Calculated properties

Compound & Symmetry & Case & Method & Remark & Frequency at which the cumulative κ_L reaches 50% of its total [THz] & Phonon mean free path at 50% cumulative thermal conductivity [nm] \\
\hline
β-silicon carbide & - & Br(C), charge state +3, free-carrier scattering neglected, defect concentration 1 × 10²⁰ cm⁻³, T = 300 K, RTA & r2SCAN + T-matrix and Boltzmann transport & this method missed its lab check on dopants that give free carriers; the defect's scattering is probably a little low; may not be converged in the phonon mesh & 1.9 & 2800 \\
β-Ga2O3 & C2/m & vacancy on O's site, threefold (two tetrahedral Ga neighbors) O site, charge +2, no free-carrier scattering, 1e20 defects/cm³, 300 K, relaxation-time approximation & PBEsol (partly with r2SCAN force constants) + T-matrix and Boltzmann transport & the same calculation in r2SCAN missed its lab check on dopants that give free carriers; the defect's scattering is probably a little low; a lower structure may have been missed; this charge state may not be the stable one & 1.8 & 64 \\
B1 magnesium oxide & - & B(Mg), q = 0, 1 unpaired e⁻, off-site B, n_def = 1 × 10²⁰ cm⁻³, T = 300 K, BTE-RTA & HSE06 (partly with r2SCAN force constants) + T-matrix and Boltzmann transport & the same calculation in r2SCAN missed its lab check; leaves out scattering by the defect's spin or reorientation & 5.1 & 36 \\
ZnInGaO4 (indium gallium zinc oxide) & R3m & B(In), ordered model, charge state 0, off-center B after relaxation, akin to a vacancy–interstitial complex, defect density 1e20 cm^-3, relaxation time approximation at 300 K & r2SCAN + T-matrix and Boltzmann transport & this method missed its lab check; the real, disordered material conducts heat much less well & 1.3 & 230 \\